Calculated properties

At the rSCAN level, the (001) facet of BC8 C (H-capped slab of thickness 4.5 Å) shows an E_vac − E_CBM of 0.9 eV.

At the GGA-PBE level, monoclinic Ga2Al3As2P3 (Cm) shows a mass density of 3.509 g cm⁻³, a mean nearest-neighbour distance of 2.402 Å, a length of lattice vector a of 20.57 Å, a b of 3.961 Å, a unit-cell edge length c of 5.589 Å and an angle β between the conventional lattice vectors a and c of 105.8 degrees.